* W (110), bare, reaction [C2H6N]* + AlMe3 → Me* + [C2H6N]AlMe2 (AlMe3 = trimethylaluminium) at a full inhibitor layer of bis(dimethylamino)dimethylsilane (bound by SiMe2(NMe2)2 → SiC4H12N* + C2H6N*; 1.3 per nm²), A = 1.48 nm² per cell: r2SCAN+rVV10 (remark: not checked against measurements; from a constrained structure, not a true saddle; the top may be a constrained point on the way into the layer) E_TS relative to the separated reactants -0.16 eV
* Ru (0001), bare, reaction RuO4 → RuO3* + O* at a full inhibitor layer of butyltrihydroxysilane (bound by Si(nBu)(OH)3 → SiC4H11O3* + ½ H2; 5.1 per nm²), A = 1.57 nm² per cell: rev-vdW-DF2//r2SCAN+rVV10 (remark: not checked against measurements; from a constrained structure, not a true saddle) E_TS relative to the separated reactants -2.36 eV, shift of the transition-state energy by the inhibitor, inhibited less uninhibited surface, each at its best site 2.18 eV
* OH-terminated amorphous HfO2 (6.7 OH nm⁻²), reaction O-H* + Hf(NMe2)4 → O-Hf(NMe2)3* + HNMe2 (Hf(NMe2)4 = tetrakis(dimethylamido)hafnium) at a full inhibitor layer of octylphosphonic acid (bound by OctPO3H2 + OH* → PC8H17O3* + H* + H2O; 5.0 per nm²), less one molecule per cell,, A = 1.19 nm² per cell: HSE06-D3(BJ)//r2SCAN+rVV10 (remark: not checked against measurements; from a constrained structure, not a true saddle; one patch of a glass that a learned potential made; the reference layer relaxed to a lower form) E_TS relative to the separated reactants 4.93 eV, transition-state energy relative to the adsorbed state 5.68 eV, shift of the transition-state energy by the inhibitor, inhibited less uninhibited surface, each at its best site 6.98 eV
* amorphous SiO2 with 4.1 OH per nm², reaction O-H* + Ru(EtCp)2 → O-Ru(EtCp)* + EtCpH (Ru(EtCp)2 = bis(ethylcyclopentadienyl)ruthenium) at a full inhibitor layer of (dimethylamino)dimethyl(3,3,3-trifluoropropyl)silane (bound by SiMe2(C2H4CF3)(NMe2) + H* → SiC5H10F3* + C2H7N; 2.1 per nm²), 1.45 nm² cell: optB88-vdW//r2SCAN+rVV10 (remark: not checked against measurements; an unconfirmed saddle; one patch of a glass that a learned potential made; the slab has a lower form) E_TS relative to the separated reactants 1.62 eV, transition-state energy relative to the adsorbed state 2.71 eV
* Cu (111), bare, reaction Al(iBu)3 → C12H26Al* + H* (by C-H scission; Al(iBu)3 = triisobutylaluminium) at a full inhibitor layer of aniline (bound by aniline → C6H6N* + ½ H2; 5.4 per nm²), A = 1.48 nm² per cell: r2SCAN+rVV10 (remark: not checked against measurements; a surface atom is drawn up, over an unknown barrier; an unconfirmed saddle) E_TS relative to the separated reactants 1.61 eV, transition-state energy relative to the adsorbed state 2.28 eV, shift of the transition-state energy by the inhibitor, inhibited less uninhibited surface, each at its best site 2.54 eV
* clean TiN(100) surface, reaction [C4H9S]* + AlH3(NMe3) → H* + [C4H9S]AlH2(NMe3) (AlH3(NMe3) = trihydrido(trimethylamine)aluminium) at a full inhibitor layer of butanethiol (bound by BuSH → C4H9S* + ½ H2; 5.6 per nm²), less one molecule per cell,, A = 1.78 nm² per cell: optB88-vdW//r2SCAN+rVV10 (remark: not checked against measurements; from a constrained structure, not a true saddle; the products lie above the transition state; the reference layer relaxed to a lower form; the top may be a constrained point on the way into the layer) E_TS relative to the separated reactants -0.03 eV